{"compound": "K3Hg(NO2)4(NO3)", "space_group": "No. 62", "method": "DFT-r2SCAN", "energy above the hull (EAH) [meV per atom]": 107, "cohesion energy [eV per atom]": 3.67, "mass density [g/cm3]": 3.13, "heat of formation with spin-orbit effects included [eV per atom]": -0.754}
{"compound": "Sn5(PO4)6", "space_group": "R-3", "method": "r²SCAN shifted to the HSE06 gap", "direct absorption onset at α = 1 μm⁻¹ [eV]": 5.64, "computed onset–gap separation (E_onset − E_gap) [eV]": 0.33, "direct absorption onset at α = 10 μm⁻¹ [eV]": 5.65, "direct optical absorption coefficient α at λ = 589 nm [per μm]": 0.00, "ideal PCE at 0.5 μm absorber thickness (direct transitions only) [%]": 0.0}